zinc(II) oxide, C$_{\mathrm{O}}$ defect, chemical potentials referenced to the elemental phases; r²SCAN with HSE06 band edges (remark: not checked against measurements); formation energy with Fermi level in mid gap: 7.42 eV; most stable charge with Fermi level in mid gap: 1 e
indium gallium zinc oxide in R3m, no. 160, Pt$_{\mathrm{i}}$ defect, chemical potentials referenced to the elemental phases; HSE06 (remark: a lower state may be missing; a hybrid suits this metal reservoir poorly; not checked against measurements); formation energy with Fermi level in mid gap: 2.73 eV; most stable charge with Fermi level in mid gap: 2 e; formation energy with Fermi level at valence band top (charge +4): -2.11 eV; formation energy with Fermi level at valence band top (charge +2): -0.31 eV
alpha-tellurium dioxide, H$_{\mathrm{i}}$ defect, chemical potentials referenced to the elemental phases; r²SCAN with HSE06 band edges (remark: not checked against measurements); formation energy with Fermi level in mid gap: -0.26 eV; most stable charge with Fermi level in mid gap: 1 e
rhombohedral YOF in R-3m, Zn on Y's site, with the pure elements as reservoirs; r²SCAN with HSE06 band edges (remark: not checked against measurements); formation energy with Fermi level in mid gap: 6.78 eV; most stable charge with Fermi level in mid gap: -1 e
rutile MgF2 in P42/mnm, Sn on Mg's site, with the pure elements as reservoirs; rev-vdW-DF2 with HSE06 band edges (remark: not checked against measurements); formation energy with Fermi level in mid gap: 5.72 eV; most stable charge with Fermi level in mid gap: 0.00 e
baddeleyite (zirconium oxide), Pd$_{\mathrm{i}}$ defect, chemical potentials referenced to the elemental phases; HSE06 (remark: a lower state may be missing; a hybrid suits this metal reservoir poorly; not checked against measurements); formation energy with Fermi level in mid gap: 2.77 eV; most stable charge with Fermi level in mid gap: 2 e; formation energy with Fermi level at valence band top (charge +4): -3.25 eV; formation energy with Fermi level at valence band top (charge +2): -2.50 eV; formation energy with Fermi level at valence band top (charge +1): 0.60 eV; formation energy with Fermi level at valence band top (charge 0): 3.73 eV
2H-MoS2 in P63/mmc, Pb on Mo's site, with the pure elements as reservoirs; rev-vdW-DF2 with HSE06 band edges (remark: not checked against measurements); formation energy with Fermi level in mid gap: 6.25 eV; most stable charge with Fermi level in mid gap: -1 e
alpha-stannous oxide, Al$_{\mathrm{Sn}}$ defect, chemical potentials referenced to the elemental phases; rev-vdW-DF2 with HSE06 band edges (remark: an unsure finite-size correction; not checked against measurements); formation energy with Fermi level in mid gap: -1.69 eV; most stable charge with Fermi level in mid gap: 1 e
monoclinic arsenic(III) selenide, Ga$_{\mathrm{As}}$ defect, Wyckoff site 4e with 3 Se neighbors at an average distance of 2.42 Å, chemical potentials set to those of the pure elements; HSE06 (remark: not checked against measurements); formation energy with Fermi level in mid gap: -0.78 eV; most stable charge with Fermi level in mid gap: 0.00 e; formation energy with Fermi level at valence band top (charge 0): -0.78 eV
aluminum arsenide, Se$_{\mathrm{As}}$ defect, chemical potentials referenced to the elemental phases; HSE06 (remark: not checked against measurements); formation energy with Fermi level in mid gap: -0.37 eV; most stable charge with Fermi level in mid gap: 1 e; formation energy with Fermi level at valence band top (charge +1): -1.42 eV
trigonal tellurium in P3$_1$21, no. 152, N$_{\mathrm{Te}}$ defect, chemical potentials referenced to the elemental phases; r²SCAN+rVV10 with HSE06 band edges (remark: an unsure finite-size correction; not checked against measurements); formation energy with Fermi level in mid gap: 2.75 eV; most stable charge with Fermi level in mid gap: -1 e
indium(III) arsenide, P$_{\mathrm{i}}$ defect, chemical potentials referenced to the elemental phases; HSE06 (remark: a lower state may be missing; not checked against measurements); formation energy with Fermi level in mid gap: 2.47 eV; most stable charge with Fermi level in mid gap: 1 e; formation energy with Fermi level at valence band top (charge +1): 2.26 eV